1. Si0.74Al0.26O1.87 glass: r2SCAN+rVV10 (remark: a learned potential made the glass; the cells have voids; this method failed its lab check; its conductivities tend to be low) harmonic (Allen-Feldman) thermal conductivity at 100 K 0.436 W/mK, harmonic (Allen-Feldman) thermal conductivity at 150 K 0.613 W/mK, harmonic (Allen-Feldman) thermal conductivity at 200 K 0.739 W/mK, harmonic (Allen-Feldman) thermal conductivity at 250 K 0.832 W/mK, harmonic (Allen-Feldman) thermal conductivity at 400 K 0.999 W/mK, harmonic (Allen-Feldman) thermal conductivity at 500 K 1.06 W/mK
2. Si0.79Sc0.21OxNy glass (N/(N+O) = 0.19): HSE06 (remark: a learned potential made the glass) computed gap with tail states 4.680 eV
3. Zn0.42Sn0.37In0.21O1.475 glass: r2SCAN+rVV10 (remark: a learned potential made the glass) high-frequency dielectric constant 4.35, static relative permittivity 15.3
4. Ti0.59Nb0.28Si0.13O2.14 glass: r2SCAN with HSE06's shift (remark: a learned potential made the glass) computed E_Tauc 4.120 eV, refractive index at 633 nm 2.204
5. amorphous B53Mg47 oxynitride with 29% N: r2SCAN+rVV10 (remark: a learned potential made the glass) speed of sound (longitudinal) 7.18 km s⁻¹, shear wave velocity 3.73 km s⁻¹
6. Si0.68Sr0.2Al0.12O1.74 glass: r²SCAN (remark: a learned potential made the glass) static relative permittivity 6.137
7. Si0.49Ta0.41Y0.1O2.155 glass: HSE06 (remark: a learned potential made the glass) computed gap with tail states 5.115 eV
8. Si0.64Mg0.36OxNy glass (N/(N+O) = 0.29): r2SCAN+rVV10 (remark: a learned potential made the glass; this method failed its lab check; its conductivities tend to be low) harmonic (Allen-Feldman) thermal conductivity at 100 K 0.494 W/mK, harmonic (Allen-Feldman) thermal conductivity at 150 K 0.741 W/mK, harmonic (Allen-Feldman) thermal conductivity at 200 K 0.916 W/mK, harmonic (Allen-Feldman) thermal conductivity at 250 K 1.04 W/mK, harmonic (Allen-Feldman) thermal conductivity at 400 K 1.25 W/mK, harmonic (Allen-Feldman) thermal conductivity at 500 K 1.33 W/mK